With PET-OMAD-S (machine-learned potential), we obtain for HgZn3S4 in P-43m (P-42m order) an energy per atom referenced to the P-43m atomic arrangement of 0.000 meV/atom.
With PET-OMat-S (machine-learned potential), we obtain for ScB3N4 in Amm2 (Ima2-type ordering) (remark: doubtful: a label or description may not fit the structure that was computed) an energy per atom referenced to the P-43m atomic arrangement of -239.8 meV/atom.